With RPBE on r2SCAN geometries, we obtain for one impact of a neutral 25 eV Xe atom on clean (110)-oriented molybdenum surface (normal incidence, impact parameter 0.87 Å to a topmost Mo and 0.84 Å to a second Mo 2.1 Å below the top, T = 0 K, at maximum force on the projectile) (remark: not checked against measurements; one trajectory, not a mean) a potential energy (relative to the slab at rest and the projectile far away) of 11.02 eV.

Calculations on one impact of a neutral 25 eV Ar atom on bare Ru(0001) (incident along the normal, on a line that passes 1.49 Å from Ru at the top and 1.54 Å from Ru at the top, slab at 0 K, at the moment of the greatest force on the projectile) with PBEsol on r2SCAN geometries (remark: not checked against measurements; one trajectory, not a mean) yield a potential energy (relative to the slab at rest and the projectile far away) of 14.98 eV.

With RPBE on r2SCAN geometries, we obtain for one impact of a neutral 5 eV O atom on restructured bare β-Si3N4(0001) surface (0 K slab, normal-incidence trajectory whose line lies 1.78 Å from N 0.8 Å under the top and 0.46 Å from Si 1.9 Å under the top, taken at the projectile's force maximum) (remark: not checked against measurements; one trajectory, not a mean) a potential energy (relative to the slab at rest and the projectile far away) of 3.89 eV.

Calculations on one impact of a neutral 50 eV Ar atom on siloxane-terminated bare α-quartz SiO2(0001) (incident along the normal, aimed at a point 0.1 Å from the highest Si atom, on a line that passes 1.57 Å from O at the top and 1.51 Å from O 0.1 Å below the top, slab at 0 K, at the moment of the greatest force on the projectile) with HSE06 on r2SCAN geometries (remark: not checked against measurements; one trajectory, not a mean) yield a potential energy (relative to the slab at rest and the projectile far away) of 29.80 eV.

With r²SCAN, we obtain for one impact of a neutral 25 eV Kr atom on Si(100)-(2×1):H with one H per dimer Si atom (0° incidence (along the normal), aimed 0.1 Å from the top Si atom, passing an H 1.4 Å above the top at 0.58 Å and an Si at the top at 0.10 Å, slab temperature 0 K, at the time the force on the projectile peaks) (remark: not checked against measurements; one trajectory, not a mean) a potential energy (relative to the slab at rest and the projectile far away) of 8.73 eV.

With r²SCAN, we obtain for one impact of a neutral 25 eV Ar atom on initially bare monoclinic HfO2(-111), after adding 10.7 HF per nm² (θ = 0°, aim point 0.1 Å from the topmost Hf atom, impact parameters 1.08 Å to F at 1.5 Å above the top and 1.79 Å to F at 0.9 Å above the top, T = 0 K, at peak force on the projectile) (remark: not checked against measurements; one trajectory, not a mean) a potential energy (relative to the slab at rest and the projectile far away) of 11.59 eV.

With RPBE on r2SCAN geometries, we obtain for one impact of a neutral 5 eV Cl atom on freestanding graphene (incident along the normal, aimed at a point 0.1 Å from the highest C atom, on a line that passes 0.10 Å from C at the top and 1.36 Å from C at the top, slab at 0 K, at the moment of the greatest force on the projectile) (remark: not checked against measurements; one trajectory, not a mean) a potential energy (relative to the slab at rest and the projectile far away) of 3.35 eV.

Calculations on one impact of a neutral 5 eV H atom on Si0.5Ge0.5(100)-p(2×2) (clean, buckled dimers) (incident along the normal, aimed at a point 0.1 Å from the highest Si atom, on a line that passes 0.10 Å from Si 0.9 Å below the top and 1.97 Å from Ge 3.1 Å below the top, slab at 0 K, at the moment of the greatest force on the projectile) with r²SCAN (remark: not checked against measurements; one trajectory, not a mean) yield a potential energy (relative to the slab at rest and the projectile far away) of 4.70 eV.

With PBEsol on r2SCAN geometries, we obtain for one impact of a neutral 35 eV Ar atom on a-Al2O3 with F (reconstructed) (normal incidence (polar angle 0°), impact parameter 0.1 Å to the highest atom (F), 0.07 Å to F 1.3 Å above the top and 0.98 Å to Al at the top, slab temperature 0 K, at the force maximum on the projectile) (remark: not checked against measurements; one trajectory, not a mean; a learned potential made the glass) a potential energy (relative to the slab at rest and the projectile far away) of 13.19 eV.

With PBEsol on r2SCAN geometries, we obtain for one impact of a neutral 8 eV He atom on clean (100)-oriented tungsten surface (normal incidence, impact parameter 1.87 Å to a topmost W and 0.60 Å to a second W 1.5 Å below the top, T = 0 K, at maximum force on the projectile) (remark: not checked against measurements; one trajectory, not a mean) a potential energy (relative to the slab at rest and the projectile far away) of 6.27 eV.

With r²SCAN, we obtain for one impact of a neutral 5 eV H atom on bare MgO(100) (incident along the normal, aimed at a point 0.1 Å from the highest Mg atom, on a line that passes 0.10 Å from Mg at the top and 0.09 Å from O 2.1 Å below the top, slab at 0 K, at the moment of the greatest force on the projectile) (remark: not checked against measurements; one trajectory, not a mean) a potential energy (relative to the slab at rest and the projectile far away) of 4.78 eV.

With r²SCAN, we obtain for one impact of a neutral 25 eV Ne atom on monolayer MoS2 (0° incidence along the surface normal, b = 1.44 Å and b = 1.89 Å for two top-layer S atoms, T_s = 0 K, when the projectile feels the largest force) (remark: not checked against measurements; one trajectory, not a mean) a potential energy (relative to the slab at rest and the projectile far away) of 7.52 eV.